At the PBEsol level, CrB-type vanadium monoboride (under biaxial strain of +1.2% in the (100) plane) shows a DOS near E<sub>F</sub> (about ±0.2 eV) of 0.317 states/eV per atom, a ⟨v<sub>F</sub>⟩ of 3.990 10⁵ m/s, a ΔE vs. the undeformed cell of 5.123 meV atom⁻¹ and a mean in-plane stress σ<sub>∥</sub> (positive = tensile) of 7.570 GPa.

According to rMS-RPBEl, alpha-dimagnesium tricarbide has a theoretical band-gap energy of 1.86 eV.

According to PBEsol, Ta<sub>4</sub>MoW (Cmmm, No. 65) has an isotropic aggregate V<sub>P</sub> of 4.484 km/s, a transverse acoustic velocity v<sub>T</sub> in polycrystalline form of 2.112 km/s and a Debye characteristic temperature from elastic data of 276.2 K.

According to r²SCAN, NiRu<sub>2</sub>Al<sub>3</sub> (P-3m1, No. 164) has a DOS near E<sub>F</sub> (about ±0.2 eV) of 0.218 states/eV per atom, a polarization-averaged intraband plasma energy of 5.224 eV, an in-plane Drude plasma frequency of 5.388 eV, an ω<sub>p</sub> ∥ c of 4.879 eV, a (ρλ)_avg over directions of 14.38 10⁻¹⁶ Ω m² and a basal-plane resistivity scaling figure of merit (ρ<sub>0λ</sub>) of 13.73 10⁻¹⁶ Ω m².

At the HSE06+D3(BJ) level, PtZr<sub>2</sub>S<sub>3</sub>Se<sub>3</sub> (P3m1, No. 156) shows an incompressibility of 51 GPa.

According to optB88-vdW, Hf<sub>3</sub>ZrSb<sub>2</sub> (C2/m, No. 12) has a DOS near E<sub>F</sub> (about ±0.4 eV) of 0.660 states/eV per atom.

At the PBEsol level, Ti<sub>2</sub>BN (Cmcm, No. 63) (shear strain of +0.75% between the [100] and [010] directions) shows a DOS near E<sub>F</sub> (about ±0.2 eV) of 0.359 states/eV per atom, a ΔE vs. the undeformed cell of 0.235 meV atom⁻¹ and a shearing stress (τ) of 1.051 GPa.

According to PET-OMat-S (machine-learned potential), Sr<sub>2</sub>MgAu (R3m, No. 160) has an atomic volume of 37.6 Å^3/atom.

At the r²SCAN level, WMo<sub>2</sub>Cr (F-43m, No. 216) shows a lattice parameter a of 6.171 angstrom, a calculated density of 12.09 g/cc, a mean nearest-neighbour distance of 2.672 angstrom, a shortest Mo nearest-neighbour distance of 2.672 angstrom and a longest center-to-vertex distance in the Mo coordination polyhedron of 2.672 angstrom.

According to PBEsol, CsK<sub>2</sub>BiF<sub>6</sub> (R3, No. 146) has an atomic volume of 21.8 Å^3/atom.

At the PBEsol level, Mg<sub>2</sub>Cd<sub>2</sub>SSe<sub>3</sub> (P3m1, No. 156) shows an incompressibility of 52 GPa.

According to PET-MAD-S 1.6 (machine-learned potential), Ge7Si3 (Imm2) has a Debye characteristic temperature from elastic data of 366.3 K.

According to rVV10, HfTiSe<sub>4</sub> (P2/m, No. 10) (under biaxial strain of -2% in the (100) plane) has a lowest zone-centre optic mode frequency (negative when imaginary) of -79.43 1/cm.

According to PBEsol, MgZnCd<sub>2</sub>Te<sub>4</sub> (Cm, No. 8) (remark: doubtful) has a total (electronic + ionic) dielectric constant of 10.7.

According to PET-OMat-S (machine-learned potential), CdAu<sub>2</sub>Ag<sub>6</sub>Zn<sub>3</sub> (C2/m, No. 12) has a transverse acoustic velocity v<sub>T</sub> in polycrystalline form of 1.401 km/s and a Debye characteristic temperature from elastic data of 182.2 K.

According to LDA, In<sub>7</sub>Al (Fm-3m, No. 225) has an atomic volume of 23.6 Å^3/atom.